Simulation summary

Task: estimate the r2SCAN result for tetragonal Ir2V2Y (space group I4/mmm, no. 139).
Answer: shear elastic modulus 62.2 GPa, Young's modulus 167 GPa, Poisson's ratio 0.34, ρ_calc 10.6 g/cm^3, B 173 GPa and AU 0.01